Computed values

r2SCAN+D3(BJ) gives a two-dimensional structure of SiS2 (P42/nmc) (layer number N = 1) a mean nearest-neighbour (NN) spacing of 2.146 Å, a geometric thickness (center to center of the outermost atoms) of 2.678 Å and a length of lattice vector a of 3.353 Å. HSE06 predicts that a two-dimensional structure of Bi2Sb2SeTe5 (P2/m) (layer number N = 1) has a calculated E_gap of 1.10 eV. PBEsol gives a (10-10) slab of Li3YBi2 (P-3m1) (8.1-Å-thick slab) a CBM depth below vacuum of 3.38 eV. PBE+D3(BJ) gives CrB-type SrSi (remark: doubtful) an avg. Fermi velocity vF of 3.767 10⁵ m/s. PET-MAD-S 1.6 (machine-learned potential) predicts that a two-dimensional structure of MgCl2 has an average in-plane Young's modulus of the sheet of 39.98 N/m. optB86b-vdW gives a two-dimensional structure of ZnGeBr6 (R3) (2 layers thick) (remark: doubtful: the reference from which the result counts may be unsound) a CBM depth below vacuum of 5.66 eV. PBE predicts that the neutral Sn vacancy in SnGeO4 (Cmmm) (24 atoms/cell) has a net spin magnetisation per cell of 3.926 μ_B and a maximum site-projected spin moment of 0.668 μ_B. PBE gives LaAl2GaO6 (R3) (remark: doubtful: it includes the strain energy of another functional's geometry) a formation energy of -2.65 eV per atom. LDA gives a sheet of HfVTe4 (P2/m) (2 layers) a density of states N(E) averaged over approximately EF ± 0.2 eV of 0.591 states/eV per atom, a DOS spin polarization near EF of 62.95 % and a maximum site-projected spin moment of 1.277 μ_B. PBEsol gives Ta2N (P-3m1) a density of states N(E) averaged over approximately EF ± 0.4 eV of 0.398 states/eV per atom. r²SCAN gives PtPdGeSi (Pm) a formation energy of -0.54 eV per atom. PET-OMAD-S (machine-learned potential) gives Al2GaNP2 (P3m1) a volume of 17.1 Å^3/atom.